Simulation summary

1. tetragonal Al₃NiCo₂ (space group P4/mmm, #123), neutral vacant aluminum site (next to 4 Co and 4 Ni), 24-atom host supercell: DFT (r2SCAN) mean outward relaxation of the nearest neighbours around the defect -0.033 angstrom, greatest distance moved by any host atom 0.048 angstrom
2. rhombohedral ZnSiN₂ (space group R3m, #160), neutral silicon-on-zinc antisite defect, 28-atom host supercell: r2SCAN+D3(BJ) mean outward relaxation of the nearest neighbours around the defect -0.197 angstrom, greatest distance moved by any host atom 0.305 angstrom
3. tetragonal ZnCu₄Ca₂Si₃ (space group P-4m2, #115), neutral zinc-on-copper antisite defect (site 2 of 3), 30-atom host supercell: DFT (r2SCAN) mean outward relaxation of the nearest neighbours around the defect 0.075 angstrom, greatest distance moved by any host atom 0.078 angstrom
4. rhombohedral CdK₄Br₆ (space group R-3c, #167), neutral vacant cadmium site, 44-atom host supercell: DFT (r2SCAN) mean outward relaxation of the nearest neighbours around the defect 0.236 angstrom, greatest distance moved by any host atom 0.297 angstrom